First-principles data

r2SCAN ΔSCF on r2SCAN+rVV10 geometries predicts that a surface O atom (bonded to H and 2 La, and to Al of the adsorbate; donating an H bond to O; 0.2 Å above the adsorbate-free surface's top heavy atom) beside the adsorbed product of the step O-AlEt2* + H2O → O-AlEt(OH)* + C2H6 (earlier: AlEt3 monomer binds at O-H and loses Et as C2H6) on hexagonal La2O3(0001) hydroxylated to 10.0 OH groups/nm² (surface concentration Γ = 0.83 nm⁻²) (remark: its lab check passed, but had no case like this; one of several forms of this termination; the surface is metastable, as it has a lower form; the substrate's O line converged slowly; the product may have lower forms) has an O 1s core-level shift excluding final-state screening, relative to the same line of the substrate of 1.66 eV.

PBEsol ΔSCF on r2SCAN+rVV10 geometries predicts that a C atom (in C4H13N2Si; bonded to 3 H and N; C-N 1.49 Å; one of 2 alike) of reacted SiH(NMe2)3 (split into C4H13N2Si (on Ga and N) and C2H6N (on Ga)) on clean GaN(10-10) slab (surface concentration Γ = 1.01 nm⁻²) (remark: not checked against measurements; other products may be lower) has a shift in carbon 1s binding energy from that of carbon bonded to 3 H and N in tris(dimethylamino)silane vapour of -0.13 eV.

HSE06 on r2SCAN+rVV10 geometries gives wurtzite AlN co-doped with Mg (8.33% of cation sites) and Zr (8.33% of cation sites) ((0001)-oriented film at -1% biaxial strain, single Al40Mg4Zr4N48 special quasirandom structure, lowest unconstrained polarization-switching path found for 48 formula units) a theoretical bandgap (at the transition state) of 3.79 eV.

r2SCAN gives Ni on Si's site at the threading edge (a-type) dislocation in SiC [P63mc] (4H polytype, Burgers vector 1/3⟨11-20⟩, line along [0001], glide plane (1-100), lowest core structure found, one defect per 10.1 Å of line) a Ni nearest-neighbour distance at the dislocation core (q = -1) of 1.84 angstrom, a Löwdin charge on Ni at the dislocation core in charge state -1 of 0.86 e, a local magnetic moment of Ni at the dislocation core, charge state -1 (Hirshfeld partitioning) of 0.65 Bohr magnetons, a distance r from the core center, most stable site, charge state -1 of 0.2 angstrom and an excess Voronoi volume, in the undecorated dislocation core, of the lowest-energy site for defect charge -1 of 36.3 %.

r2SCAN ΔSCF gives an O atom (neighbours In at 2.02 Å (which has 5 O), In at 2.05 Å (5 O), In at 2.19 Å (6 O); 2.14 Å from the defect) at an O vacancy (charge +2; the missing O was bonded to 4 In; nearest metals In at 2.3 Å, In at 2.3 Å, In at 2.5 Å, In at 2.7 Å and Ga at 3.8 Å) in amorphous In-Ga oxide (In:Ga = 2:1) (remark: not checked against measurements; a learned potential made the glass; without the cell's charged background, about 0.2 eV higher per unit of positive charge) an O 1s core-level binding energy shift relative to the O average in the defect-free film of -0.37 eV.

HSE06 gives Hf_In–V_Ga in InGaZnO4 [P2/m, #10] (cation-ordered model, 6-fold O-coordinated In site, mean neighbour distance 2.19 Å, spin moment 1 μB at charge -1 and 0 μB at charge -2) a charge-state transition level (1-/2-) referenced to the VBM of 1.41 eV and a charge-state transition level (1-/2-) under the CBM of 1.61 eV.

LAK on r2SCAN geometries predicts that an In atom (bonded to 5 O; 3.61 Å from the defect) at an O vacancy (charge 0; the missing O was bonded to 3 Ga; nearest metals Ga at 1.5 Å, Ga at 1.6 Å, Ga at 2.4 Å, In at 3.4 Å and Ga at 3.4 Å) in amorphous In-Ga oxide (In:Ga = 1:1) (remark: such values missed their lab check, which had only other elements; a learned potential made the glass) has a ¹¹⁵In nuclear quadrupole coupling constant (C_Q) of -294 MHz.

r2SCAN+rVV10//rev-vdW-DF2 predicts that N2H4/Rh(111) with 1.9 EtCp nm⁻² preadsorbed (cell cross-section 1.57 nm^2) (remark: the same calculation in rev-vdW-DF2 missed its lab check on clean surfaces; the slab's lower magnetic state isn't used) has an adsorption energy ΔE_ads (exothermic negative) of -1.20 eV.

optB88-vdW//rev-vdW-DF2 predicts that the reaction Ir(cod)(Cp)* → Ir(Cp)* + cod* on Ir(211) precovered with 7.7 NH per nm² (1.82 nm² cell, cod: 1,5-cyclooctadiene) (remark: the same calculation in rev-vdW-DF2 missed its lab check on clean surfaces' barriers; DFT didn't follow the whole path) has an ETS relative to the gas-phase reactant of 1.05 eV.

HSE06 predicts that V_O–V_Zr in ordered Hf0.5Zr0.5O2 [Pc, #7] (at an O site coordinated by 2 Hf and 2 Zr (mean distance 2.19 Å), magnetic moment 0 μB in charge state +2 and 1 μB in charge state +1, metastable configuration in charge state +1) has a ΔQ (+2/+1) of 6.51 amu^½ Å and a maximum ionic displacement between the +2 and +1 charge states of 1.07 angstrom.

r2SCAN molecular dynamics gives one impact of a neutral 25 eV Cl atom on freestanding graphene (at normal incidence, lateral offsets 1.10 Å and 1.11 Å from two C atoms at the top, surface at 0 K) (remark: not checked against measurements; one trajectory, not a mean) a final kinetic energy of the scattered Cl atom of 1.33 eV, a kinetic energy of reflected chlorine normalised to its impact energy (E/E0) of 5.3 %, a final polar angle of the scattered Cl atom relative to the surface normal of 26 deg and a Cl scattering angle on reflection (0 = undeflected) of 154 deg.

PBEsol with a finer k-mesh on r2SCAN+rVV10 geometries predicts that ferroelectric orthorhombic (Pca2_1) Hf0.5Zr0.5O2(111) sandwiched between short-circuited Rh(111) electrodes (6 cation planes thick, ordered alloy, fcc Rh strained to fit the film, abrupt single-domain model, polarization counted from cubic fluorite, with 1/2 O removed and 1/2 F added for each outermost cation at its top interface, polarized away from the top interface) (remark: not checked against measurements; includes any change in the interface's reconstruction) has an energy change from the stoichiometric interface (relative to O2 and F2 at 0 K, uncorrected) of -0.30 eV per O replaced.

rev-vdW-DF2 gives adsorbed Ru(acac)2(CO)2 → adsorbed Ru(acac)(CO)2 + adsorbed acac on Ru(0001) pre-covered by CO at 5.7 nm⁻² (1.59 nm² cell, acac: acetylacetonate) (remark: this method missed its lab check on clean surfaces' barriers; a lower path may have been missed; any barrier to entering the layer is left out; DFT didn't follow the whole path) an ETS relative to the gas-phase reactant of -1.91 eV.

PBEsol predicts that a single Mo adatom at a triangular-microfacet step edge (B step) on the (0001) face of Zr (remark: the same calculation in r2SCAN+rVV10 missed its lab check on metal adatoms; the adatom is metastable, as it's lower once it enters or rearranges the surface) has an adsorption energy at the base of the step, with respect to an isolated atom (negative means binding) of -6.257 eV.

r2SCAN+rVV10//rev-vdW-DF2 predicts that a single I atom bound to the Si-terminated tetragonal WSi2(112) slab already carrying 4.8 Cl adatoms per nm² (cell cross-section 1.24 nm^2) (remark: the same calculation in rev-vdW-DF2 missed its lab check on clean surfaces; the surface itself rearranges; the layer rearranges into a higher form than its reference, and a lower one may exist) has an adsorption energy ΔE_ads (exothermic negative) of -2.04 eV and a weakening of adsorption relative to the clean surface (positive if weaker) of 0.80 eV.

r2SCAN gives iron impurity at the CSL Σ3 (112)[1-10] symmetric tilt boundary in face-centred cubic copper (Cu-site substitution at the loosest site, GB area per solute 0.63 nm²) (remark: this method missed its lab check) an energy change on moving the solute from a substitutional site in bulk Cu to the segregation site of -0.04 eV.

PBEsol gives diffusion of the Si vacancy along the coincidence interface of tetragonal WSi2(110) with N-terminated TiN(111) (commensurate 4:9 interface supercell, rotated 0.2°, TiN strained 1.2%/0.4%) (remark: the same calculation in r2SCAN missed its lab check; an idealized interface) a migration barrier in the easiest direction minus the bulk's, plus the segregation energy of -0.31 eV.

LAK with a full core hole on r2SCAN geometries predicts that an O atom (neighbours In at 2.05 Å (which has 5 O), In at 2.08 Å (5 O), In at 2.12 Å (6 O)) in amorphous In-Ga-O with In:Ga = 3:1 (defect-free, melt-quenched sample 5, broadened by 1 eV, energy scale aligned to the experimental peak of ZnO) (remark: such values missed their lab check; a learned potential made the glass) has an oxygen K-edge XAS onset (0.25 Mb cross-section threshold) of 531.59 eV, an intensity-weighted mean energy of the O K-edge absorption (528–548 eV) of 538.28 eV, an O K-edge XANES peak energy (peak 1 of 3) of 533.7 eV, an E_peak (O K-edge XAS, 2nd of 3 peaks) of 536.1 eV and an oxygen K-edge NEXAFS peak position (3rd peak out of 3) of 540.7 eV.

r2SCAN+rVV10 predicts that wurtzite ZnO with Li on 8.33% of the cation sites and Y on 8.33% of the cation sites (stress-free, one quasi-random Zn40Li4Y4O48 cell, lowest unconstrained path found for polarization reversal in 48 formula units) has a V‡ per cation site of 24.02 Å³, a c/a ratio at the transition state of 1.495 and a theoretical bandgap (at the transition state) of 1.51 eV.

transition-state theory with Eckart tunneling on r2SCAN-D4//ωB97X-D3(BJ) gives the gas-phase abstraction by Cl from Ir(N,N'-dimethylacetamidinate)(CO)2, giving Ir(CH3NC(CH3)NCH2)(CO)2 + HCl (Me-amd: N,N'-dimethylacetamidinate) (remark: not checked against measurements; in ωB97M-V at 300 °C it's limited by collisions, so only an upper bound; overstated, as the saddle lies below the reactants; the pair may be trapped as a complex) a log₁₀ of the rate coefficient in cm³ molecule⁻¹ s⁻¹ at 100 °C in the high-pressure limit of -9.4, a log₁₀ of the rate coefficient in cm³ molecule⁻¹ s⁻¹ at 200 °C in the high-pressure limit of -9.4, a log₁₀ of the rate coefficient in cm³ molecule⁻¹ s⁻¹ at 300 °C in the high-pressure limit of -9.3 and a log₁₀ of the rate coefficient in cm³ molecule⁻¹ s⁻¹ at 400 °C in the high-pressure limit of -9.3.

RPBE on r2SCAN geometries gives Re_i in IrO2 [P42/mnm, #136] (remark: not checked against measurements; it pushes an atom of Ir off its site) a dissolution energy of Re, referenced to bulk Re of 4.25 eV.

rev-vdW-DF2 predicts that solid Co(C12H28NP2Se2)2 (C12H28NP2Se2 has SMILES CC(C)P(=[Se])(N=P([Se-])(C(C)C)C(C)C)C(C)C) (molecular solid, P-1, 2 f.u. per primitive cell) has an average cobalt–selenium bond length of 2.394 angstrom, a closest intermolecular C···C contact of 3.22 angstrom, a closest intermolecular C···H contact of 2.71 angstrom and a closest intermolecular H···H contact of 2.20 angstrom.

r2SCAN ΔSCF on HSE06 geometries predicts that an O atom (bonded to 3 Zr at 1.99 to 2.64 Å; 1.6 Å from the defect's centre; 3.4 Å into the amorphous ZrO2 from the interface) at an O vacancy (charge +2; 4.2 Å into the amorphous ZrO2 from the interface) in a stack of amorphous ZrO2/amorphous Al2O3 heterostructure (remark: atoms' shifts narrowly missed their lab check; one small model of the interface; includes a wider rearrangement of the stack; atoms move off their sites) has an O 1s core-level shift relative to the same atom in the defect-free structure of 0.15 eV.

HSE06 ΔSCF on r2SCAN+rVV10 geometries gives a surface Hf atom (bonded to 6 O, and to Si of the adsorbate; 1.1 Å below the adsorbate-free surface's top heavy atom) beside the adsorbed product of the step SiCl3* → SiCl2* + Cl* (earlier: Si2Cl6 dissociates at its bond to SiCl3; SiCl3 = trichlorosilyl) on pristine monoclinic HfO2(-111) (surface concentration Γ = 0.76 nm⁻²) (remark: its lab check passed, but had no case like this; the product may have lower forms; less sure for a transition metal in a compound) a Hf 4f7/2 core-level shift with respect to the substrate line of 0.01 eV.